Simulation summary

KSi2P3 (space group C2/c) / DFT (r2SCAN) / formation energy from the elements -0.4 eV per atom
BaSbTe2F (space group P21/m, #11) / vdW-DF3-opt2 / formation energy from the elements -1.6 eV per atom
Lu2AcS4 (space group Cmcm, #63) / DFT (r2SCAN) / formation energy from the elements -2.4 eV per atom
NaMo8In (space group P4/nmm, #129) / r2SCAN+rVV10 / formation energy from the elements 0.0 eV per atom